First-principles data

Calculations on shortite Na₂Ca₂C₃O₉ with r2SCAN shifted to the HSE06 gap yield a direct absorption onset at α = 1 μm⁻¹ of 7.42 eV, a theoretical excess of the optical onset over the energy gap of 0.76 eV, a direct absorption onset at α = 10 μm⁻¹ of 8.33 eV, a coefficient of direct absorption for 589 nm light of 0.00 per μm and a limiting efficiency of a 0.5-micrometre-thick solar cell based on the direct absorption spectrum of 0.0 %.

With r2SCAN+U+rVV10 shifted to the HSE06 gap, we obtain for FeF6 [C2/c] a direct absorption onset at α = 1 μm⁻¹ of 2.98 eV, a theoretical excess of the optical onset over the energy gap of 0.05 eV, a direct absorption onset at α = 10 μm⁻¹ of 3.38 eV, a coefficient of direct absorption for 589 nm light of 0.00 per μm and a limiting efficiency of a 0.5-micrometre-thick solar cell based on the direct absorption spectrum of 4.0 %.

With r2SCAN+rVV10 shifted to the HSE06 gap, we obtain for C₄H₄IN₃ [Cmce] a direct absorption onset at α = 1 μm⁻¹ of 3.58 eV, a theoretical excess of the optical onset over the energy gap of 0.01 eV, a direct absorption onset at α = 10 μm⁻¹ of 3.96 eV, a coefficient of direct absorption for 589 nm light of 0.00 per μm and a limiting efficiency of a 0.5-micrometre-thick solar cell based on the direct absorption spectrum of 1.0 %.

Calculations on LaLiK₂Br₆ [P2₁/c] with r2SCAN+rVV10 shifted to the HSE06 gap yield a direct absorption onset at α = 1 μm⁻¹ of 5.80 eV, a theoretical excess of the optical onset over the energy gap of 0.13 eV, a direct absorption onset at α = 10 μm⁻¹ of 5.87 eV, a coefficient of direct absorption for 589 nm light of 0.00 per μm and a limiting efficiency of a 0.5-micrometre-thick solar cell based on the direct absorption spectrum of 0.0 %.

Calculations on WAlAcO₆ [P3̄1c] with r2SCAN shifted to the HSE06 gap yield a direct absorption onset at α = 1 μm⁻¹ of 5.04 eV, a theoretical excess of the optical onset over the energy gap of 0.56 eV, a direct absorption onset at α = 10 μm⁻¹ of 5.21 eV, a coefficient of direct absorption for 589 nm light of 0.00 per μm and a limiting efficiency of a 0.5-micrometre-thick solar cell based on the direct absorption spectrum of 0.0 %.

Calculations on Mo₂CrAgO₈ [P3̄m1] with r2SCAN+U shifted to the HSE06 gap yield a direct absorption onset at α = 1 μm⁻¹ of 4.14 eV, a theoretical excess of the optical onset over the energy gap of 0.26 eV, a direct absorption onset at α = 10 μm⁻¹ of 4.50 eV, a coefficient of direct absorption for 589 nm light of 0.00 per μm and a limiting efficiency of a 0.5-micrometre-thick solar cell based on the direct absorption spectrum of 0.0 %.

With r2SCAN+rVV10 shifted to the HSE06 gap, we obtain for C₁₃H₁₁ClO₃ [P2₁] a direct absorption onset at α = 1 μm⁻¹ of 3.35 eV, a theoretical excess of the optical onset over the energy gap of 0.21 eV, a direct absorption onset at α = 10 μm⁻¹ of 3.37 eV, a coefficient of direct absorption for 589 nm light of 0.00 per μm and a limiting efficiency of a 0.5-micrometre-thick solar cell based on the direct absorption spectrum of 1.8 %.

With r2SCAN+rVV10 shifted to the HSE06 gap, we obtain for Cs3LaI6 [P42/m] a direct absorption onset at α = 1 μm⁻¹ of 4.30 eV, a theoretical excess of the optical onset over the energy gap of 0.06 eV, a direct absorption onset at α = 10 μm⁻¹ of 4.36 eV, a coefficient of direct absorption for 589 nm light of 0.00 per μm and a limiting efficiency of a 0.5-micrometre-thick solar cell based on the direct absorption spectrum of 0.0 %.

Calculations on C₁₅H₁₇NO₂ [P1̄] with r2SCAN+rVV10 shifted to the HSE06 gap yield a direct absorption onset at α = 1 μm⁻¹ of 4.28 eV, a theoretical excess of the optical onset over the energy gap of 0.00 eV, a direct absorption onset at α = 10 μm⁻¹ of 4.28 eV, a coefficient of direct absorption for 589 nm light of 0.00 per μm and a limiting efficiency of a 0.5-micrometre-thick solar cell based on the direct absorption spectrum of 0.0 %.

With r2SCAN shifted to the HSE06 gap, we obtain for Al₄Y₄O₁₁ [P1] a direct absorption onset at α = 1 μm⁻¹ of 3.01 eV, a theoretical excess of the optical onset over the energy gap of 0.24 eV, a direct absorption onset at α = 10 μm⁻¹ of 3.15 eV, a coefficient of direct absorption for 589 nm light of 0.00 per μm and a limiting efficiency of a 0.5-micrometre-thick solar cell based on the direct absorption spectrum of 4.1 %.

Calculations on holmium phosphate [I4₁/amd] with r2SCAN shifted to the HSE06 gap (remark: 4f levels left out) yield a direct absorption onset at α = 1 μm⁻¹ of 8.23 eV, a theoretical excess of the optical onset over the energy gap of 0.17 eV, a direct absorption onset at α = 10 μm⁻¹ of 8.41 eV, a coefficient of direct absorption for 589 nm light of 0.00 per μm and a limiting efficiency of a 0.5-micrometre-thick solar cell based on the direct absorption spectrum of 0.0 %.

Calculations on alpha-MoO₃·H₂O with r2SCAN+rVV10 shifted to the HSE06 gap yield a direct absorption onset at α = 1 μm⁻¹ of 4.76 eV, a theoretical excess of the optical onset over the energy gap of 0.09 eV, a direct absorption onset at α = 10 μm⁻¹ of 5.13 eV, a coefficient of direct absorption for 589 nm light of 0.00 per μm and a limiting efficiency of a 0.5-micrometre-thick solar cell based on the direct absorption spectrum of 0.0 %.

With r2SCAN+rVV10 shifted to the HSE06 gap, we obtain for AcSbBr₆ [C2/m] a direct absorption onset at α = 1 μm⁻¹ of 3.30 eV, a theoretical excess of the optical onset over the energy gap of 0.06 eV, a direct absorption onset at α = 10 μm⁻¹ of 3.38 eV, a coefficient of direct absorption for 589 nm light of 0.00 per μm and a limiting efficiency of a 0.5-micrometre-thick solar cell based on the direct absorption spectrum of 2.2 %.

With r2SCAN shifted to the HSE06 gap, we obtain for AlCuFrF₆ [Imma] a direct absorption onset at α = 1 μm⁻¹ of 5.40 eV, a theoretical excess of the optical onset over the energy gap of 0.75 eV, a direct absorption onset at α = 10 μm⁻¹ of 6.28 eV, a coefficient of direct absorption for 589 nm light of 0.00 per μm and a limiting efficiency of a 0.5-micrometre-thick solar cell based on the direct absorption spectrum of 0.0 %.

With r2SCAN+rVV10 shifted to the HSE06 gap, we obtain for C₆H₅AgN₂S [P2₁2₁2₁] a direct absorption onset at α = 1 μm⁻¹ of 4.00 eV, a theoretical excess of the optical onset over the energy gap of 0.53 eV, a direct absorption onset at α = 10 μm⁻¹ of 5.17 eV, a coefficient of direct absorption for 589 nm light of 0.00 per μm and a limiting efficiency of a 0.5-micrometre-thick solar cell based on the direct absorption spectrum of 0.2 %.

Calculations on Mn₅HgCl₁₂ [C2/m] with r2SCAN+U+rVV10 shifted to the HSE06 gap yield a direct absorption onset at α = 1 μm⁻¹ of 4.07 eV, a theoretical excess of the optical onset over the energy gap of 0.35 eV, a direct absorption onset at α = 10 μm⁻¹ of 5.29 eV, a coefficient of direct absorption for 589 nm light of 0.00 per μm and a limiting efficiency of a 0.5-micrometre-thick solar cell based on the direct absorption spectrum of 0.1 %.

With r2SCAN+U shifted to the HSE06 gap, we obtain for RbMgFeF6 [Imma] a direct absorption onset at α = 1 μm⁻¹ of 5.32 eV, a theoretical excess of the optical onset over the energy gap of 0.16 eV, a direct absorption onset at α = 10 μm⁻¹ of 5.80 eV, a coefficient of direct absorption for 589 nm light of 0.00 per μm and a limiting efficiency of a 0.5-micrometre-thick solar cell based on the direct absorption spectrum of 0.0 %.

With r2SCAN+U shifted to the HSE06 gap, we obtain for VRb₃F₆ [C2/m] a direct absorption onset at α = 1 μm⁻¹ of 7.58 eV, a theoretical excess of the optical onset over the energy gap of 3.87 eV, a direct absorption onset at α = 10 μm⁻¹ of 7.63 eV, a coefficient of direct absorption for 589 nm light of 0.00 per μm and a limiting efficiency of a 0.5-micrometre-thick solar cell based on the direct absorption spectrum of 0.1 %.

With r2SCAN+rVV10 shifted to the HSE06 gap, we obtain for C₁₇H₁₅CuNO₄ [P1̄] a direct absorption onset at α = 1 μm⁻¹ of 3.77 eV, a theoretical excess of the optical onset over the energy gap of 0.43 eV, a direct absorption onset at α = 10 μm⁻¹ of 4.47 eV, a coefficient of direct absorption for 589 nm light of 0.00 per μm and a limiting efficiency of a 0.5-micrometre-thick solar cell based on the direct absorption spectrum of 0.3 %.

Calculations on ReBaN₃ [C2/c] with r2SCAN shifted to the HSE06 gap yield a direct absorption onset at α = 1 μm⁻¹ of 2.92 eV, a theoretical excess of the optical onset over the energy gap of 0.14 eV, a direct absorption onset at α = 10 μm⁻¹ of 3.02 eV, a coefficient of direct absorption for 589 nm light of 0.00 per μm and a limiting efficiency of a 0.5-micrometre-thick solar cell based on the direct absorption spectrum of 5.2 %.

Calculations on sodium sulfite [P3̄] with r2SCAN shifted to the HSE06 gap yield a direct absorption onset at α = 1 μm⁻¹ of 6.73 eV, a theoretical excess of the optical onset over the energy gap of 0.28 eV, a direct absorption onset at α = 10 μm⁻¹ of 6.89 eV, a coefficient of direct absorption for 589 nm light of 0.00 per μm and a limiting efficiency of a 0.5-micrometre-thick solar cell based on the direct absorption spectrum of 0.0 %.

With r2SCAN+rVV10 shifted to the HSE06 gap, we obtain for Fr₂BrCl [R3̄m] a direct absorption onset at α = 1 μm⁻¹ of 5.29 eV, a theoretical excess of the optical onset over the energy gap of 0.09 eV, a direct absorption onset at α = 10 μm⁻¹ of 6.15 eV, a coefficient of direct absorption for 589 nm light of 0.00 per μm and a limiting efficiency of a 0.5-micrometre-thick solar cell based on the direct absorption spectrum of 0.0 %.

Calculations on Be₂TeSe [I4̄2d] with r2SCAN shifted to the HSE06 gap yield a direct absorption onset at α = 1 μm⁻¹ of 4.14 eV, a theoretical excess of the optical onset over the energy gap of 1.19 eV, a direct absorption onset at α = 10 μm⁻¹ of 4.83 eV, a coefficient of direct absorption for 589 nm light of 0.00 per μm and a limiting efficiency of a 0.5-micrometre-thick solar cell based on the direct absorption spectrum of 0.0 %.

Calculations on RhBa₂KH₈ [P3̄m1] with r2SCAN shifted to the HSE06 gap yield a direct absorption onset at α = 1 μm⁻¹ of 3.54 eV, a theoretical excess of the optical onset over the energy gap of 0.86 eV, a direct absorption onset at α = 10 μm⁻¹ of 3.63 eV, a coefficient of direct absorption for 589 nm light of 0.00 per μm and a limiting efficiency of a 0.5-micrometre-thick solar cell based on the direct absorption spectrum of 0.8 %.

Calculations on AgNa₄Br₅ [R3̄m] with r2SCAN+rVV10 shifted to the HSE06 gap yield a direct absorption onset at α = 1 μm⁻¹ of 5.07 eV, a theoretical excess of the optical onset over the energy gap of 1.04 eV, a direct absorption onset at α = 10 μm⁻¹ of 5.42 eV, a coefficient of direct absorption for 589 nm light of 0.00 per μm and a limiting efficiency of a 0.5-micrometre-thick solar cell based on the direct absorption spectrum of 0.0 %.

Calculations on BaBON [P2₁/c] with r2SCAN shifted to the HSE06 gap yield a direct absorption onset at α = 1 μm⁻¹ of 4.40 eV, a theoretical excess of the optical onset over the energy gap of 0.33 eV, a direct absorption onset at α = 10 μm⁻¹ of 5.31 eV, a coefficient of direct absorption for 589 nm light of 0.00 per μm and a limiting efficiency of a 0.5-micrometre-thick solar cell based on the direct absorption spectrum of 0.0 %.

With r2SCAN shifted to the HSE06 gap, we obtain for CsLu2F8 [Cmmm] a direct absorption onset at α = 1 μm⁻¹ of 3.81 eV, a theoretical excess of the optical onset over the energy gap of 0.31 eV, a direct absorption onset at α = 10 μm⁻¹ of 4.90 eV, a coefficient of direct absorption for 589 nm light of 0.00 per μm and a limiting efficiency of a 0.5-micrometre-thick solar cell based on the direct absorption spectrum of 0.4 %.

Calculations on Tl3PbCl5 [P41] with r2SCAN shifted to the HSE06 gap with spin–orbit coupling yield a direct absorption onset at α = 1 μm⁻¹ of 3.45 eV, a theoretical excess of the optical onset over the energy gap of 0.05 eV, a direct absorption onset at α = 10 μm⁻¹ of 3.78 eV, a coefficient of direct absorption for 589 nm light of 0.00 per μm and a limiting efficiency of a 0.5-micrometre-thick solar cell based on the direct absorption spectrum of 1.5 %.

With r2SCAN shifted to the HSE06 gap, we obtain for AgFr₃F₄ [Immm] a direct absorption onset at α = 1 μm⁻¹ of 4.78 eV, a theoretical excess of the optical onset over the energy gap of 1.09 eV, a direct absorption onset at α = 10 μm⁻¹ of 6.38 eV, a coefficient of direct absorption for 589 nm light of 0.00 per μm and a limiting efficiency of a 0.5-micrometre-thick solar cell based on the direct absorption spectrum of 0.0 %.

Calculations on InScBi₂O₆ [R3] with r2SCAN shifted to the HSE06 gap with spin–orbit coupling yield a direct absorption onset at α = 1 μm⁻¹ of 3.97 eV, a theoretical excess of the optical onset over the energy gap of 0.21 eV, a direct absorption onset at α = 10 μm⁻¹ of 4.01 eV, a coefficient of direct absorption for 589 nm light of 0.00 per μm and a limiting efficiency of a 0.5-micrometre-thick solar cell based on the direct absorption spectrum of 0.0 %.

Calculations on Na4PuO4(OH)3·2H2O [P-1] with r2SCAN shifted to the HSE06 gap yield a direct absorption onset at α = 1 μm⁻¹ of 3.79 eV, a theoretical excess of the optical onset over the energy gap of 0.17 eV, a direct absorption onset at α = 10 μm⁻¹ of 4.07 eV, a coefficient of direct absorption for 589 nm light of 0.00 per μm and a limiting efficiency of a 0.5-micrometre-thick solar cell based on the direct absorption spectrum of 0.3 %.

With r2SCAN shifted to the HSE06 gap, we obtain for TlPr(SO4)2 [R-3] (remark: 4f levels left out) a direct absorption onset at α = 1 μm⁻¹ of 6.74 eV, a theoretical excess of the optical onset over the energy gap of 0.18 eV, a direct absorption onset at α = 10 μm⁻¹ of 6.94 eV, a coefficient of direct absorption for 589 nm light of 0.00 per μm and a limiting efficiency of a 0.5-micrometre-thick solar cell based on the direct absorption spectrum of 0.0 %.